{"formula": "BCaPt3", "sg": "P-6m2, hexagonal", "xc": "DFT-r2SCAN", "imaginary part of the interband dielectric function at 0.5 eV": 18, "imaginary part of the interband dielectric function at 0.75 eV": 15, "imaginary part of the interband dielectric function at 1 eV": 61, "imaginary part of the interband dielectric function at 1.25 eV": 38, "imaginary part of the interband dielectric function at 1.5 eV": 32, "imaginary part of the interband dielectric function at 2 eV": 30}
{"formula": "BaCa3Te4", "sg": "P6_3/mmc, hexagonal", "xc": "DFT-HSE06", "theoretical Eg (direct) [eV]": 3.07, "theoretical electronic band gap Eg with SOC included [eV]": 1.88, "theoretical min. direct gap (incl. SOC) [eV]": 2.85}
{"formula": "Ba4OP2", "sg": "Cmce, orthorhombic", "xc": "r2SCAN+rVV10", "effective electron mass in the a direction [m0]": 0.33, "effective electron mass in the c direction [m0]": 0.35, "electron effective mass along b [m0]": 1.7}
{"formula": "InPt", "sg": "P6_3/mmc, hexagonal", "xc": "DFT-r2SCAN", "optical dielectric constant (real part, 633 nm)": -4.4, "imaginary dielectric function ε2(633 nm)": 14}
{"formula": "F11Hf2Sn", "sg": "Ibam, orthorhombic", "xc": "DFT-r2SCAN", "hull distance [meV per atom]": 112, "crystal binding energy relative to isolated atoms [eV atom⁻¹]": 5.38, "crystallographic density Dx [g/cm3]": 5.73, "SOC-corrected formation energy [eV atom⁻¹]": -3.538}
{"formula": "Pd2PtZn6", "sg": "C2/c, monoclinic", "xc": "DFT-r2SCAN", "maximum ρλ over the transport axes [×10⁻¹⁶ Ω m²]": 24.7}
{"formula": "K2MgO4Sn", "sg": "I-4, tetragonal", "xc": "DFT-r2SCAN", "hull distance [meV per atom]": 48, "crystal binding energy relative to isolated atoms [eV atom⁻¹]": 4.29, "crystallographic density Dx [g/cm3]": 3.52, "SOC-corrected formation energy [eV atom⁻¹]": -2.029}
{"formula": "C10H10N4OS", "sg": "P-1", "xc": "r2SCAN+rVV10", "closest H–O contact distance [angstrom]": 0.99, "closest H–N contact distance [angstrom]": 1.03, "closest C–H contact distance [angstrom]": 1.08, "closest C–N contact distance [angstrom]": 1.29, "closest C–O contact distance [angstrom]": 1.34, "dNN(N–N) [angstrom]": 1.36}